Calculated properties

| compound | space group | system | theory | remark | average transverse strain [%] |
|---|---|---|---|---|---|
| RhCo | R-3m | -0.8% uniaxial strain along [0001] | PBEsol | - | 0.149 |
| Pt3Ni3Sn2 | No. 115 | uniaxial strain ∥ [110]: -2.4% | PBEsol | - | 0.755 |
| Th2Sn3Bi3 | No. 166 | uniaxial strain ∥ [0001]: -1.5% | r2SCAN | - | 0.489 |
| CoPd | P-6m2 | +2.4% uniaxial strain along [11-20] | PBEsol | - | -0.744 |
| Mo2SeTe3 | No. 156 | uniaxial strain ∥ [0001]: -1% | rev-vdW-DF2 | - | 0.080 |
| γ-CuBr | F-43m | +1% uniaxial strain along [111] | PBEsol | doubtful | -0.368 |
| CaAgP | No. 189 | uniaxial strain ∥ [0001]: +1% | PBE | - | -0.262 |
| ScNi5 | No. 191 | uniaxial strain ∥ [0001]: -0.8% | PBE | - | 0.203 |
| Hf2Ti3N5 | No. 166 | uniaxial strain ∥ [0001]: -1.5% | PBE | - | 0.433 |
| Ti2Co2GeSi | No. 174 | uniaxial strain ∥ [0001]: +1.5% | r2SCAN | - | -0.468 |
| Hg2STe | No. 115 | uniaxial strain ∥ [001]: +1.5% | PBEsol | - | -0.619 |
| InGa4Sb5 | No. 160 | uniaxial strain ∥ [0001]: -1.5% | PBEsol | - | 0.403 |
| GeBi3SbTe7 | No. 156 | uniaxial strain ∥ [11-20]: +2.4% | rev-vdW-DF2 | - | -0.773 |
| Cs2Ba3Sr3 | No. 160 | uniaxial strain ∥ [0001]: +1% | PBE | - | -0.088 |
| high quartz (silicon dioxide) | - | uniaxial strain ∥ [0001]: +1% | r2SCAN | - | -0.414 |
| IrCuAl2 | No. 186 | uniaxial strain ∥ [1-100]: -2.4% | PBEsol | - | 0.737 |
| PbFCl-type SrFBr | - | uniaxial strain ∥ [110]: -2% | PBE | - | 1.044 |
| PbSrTi2O6 | P4mm | +3% uniaxial strain along [110] | PBEsol | - | -0.912 |
| In3GaAl2N6 | No. 156 | uniaxial strain ∥ [1-100]: -0.75% | PBEsol | - | 0.207 |
| LuAuGe | No. 186 | uniaxial strain ∥ [11-20]: +0.75% | PBE | - | -0.273 |
| TlGaPAs | No. 156 | uniaxial strain ∥ [0001]: +2% | PBEsol | - | -0.441 |
| SnSi4C5 | No. 156 | uniaxial strain ∥ [1-100]: +3% | PBEsol | - | -0.454 |
| Sc2O3 | R3m | -1% uniaxial strain along [1-100] | PBEsol | - | 0.403 |
| ScCd4 | I4/m | -3% uniaxial strain along [001] | PBEsol | - | 1.101 |